DFT results

MgPd5Pt6 (Immm) / r²SCAN / EFG V_zz (Mg): 0.14 ×10²¹ V/m² / asymmetry parameter η of the Mg EFG tensor: 0.69 / Mg NQCC (absolute value): 0.689 MHz / maximum magnesium nuclear quadrupole resonance (NQR) frequency: 0.192 MHz
Cu2Pd7Zn2 (C2/m) / r²SCAN / EFG V_zz (Cu): -1.41 ×10²¹ V/m² / asymmetry parameter η of the Cu EFG tensor: 0.01 / Cu NQCC (absolute value): 7.50 MHz / maximum copper nuclear quadrupole resonance (NQR) frequency: 3.75 MHz / EFG V_zz (Zn): -1.57 ×10²¹ V/m² / asymmetry parameter η of the Zn EFG tensor: 0.51
Cl6GeScTl (P312) / r2SCAN+rVV10 / EFG V_zz (Tl): -2.03 ×10²¹ V/m² / asymmetry parameter η of the Tl EFG tensor: 0.00 / EFG V_zz (Sc): -0.21 ×10²¹ V/m² / asymmetry parameter η of the Sc EFG tensor: 0.00 / Sc NQCC (absolute value): 1.14 MHz / maximum scandium nuclear quadrupole resonance (NQR) frequency: 0.245 MHz
K2CeNb5O15 (P4/mbm) / r2SCAN+U / EFG V_zz (K): 1.63 ×10²¹ V/m² / asymmetry parameter η of the K EFG tensor: 0.48 / K NQCC (absolute value): 2.37 MHz / maximum potassium nuclear quadrupole resonance (NQR) frequency: 1.23 MHz